Simulation summary

Ba2YCu4O8 (Cmmm)
functional: HSEsol
rigidity modulus μ of the isotropic aggregate: 43.2 GPa
polycrystalline Young's modulus E: 116 GPa
isotropic Poisson ratio ν: 0.344
elastic tensor component C11: 304 GPa
elastic tensor component C12: 76.3 GPa
elastic tensor component C13: 113 GPa

magnesium bromide (P3̄m1)
functional: revPBE+D3
enthalpy of formation: -1.53 eV/atom
measured: formation enthalpy -524.3 kJ/mol (hexagonal, 298 K)

hexagonal Sc₃In (P6₃/mmc)
functional: B3LYP
enthalpy of formation: -0.33 eV/atom

Pb₇Bi₄Se₁₃ (C2/m), at the r2SCAN+rVV10 geometry
functional: TASK
calculated E_g (direct): 1.37 eV
measured: band gap 0.29 eV (monoclinic)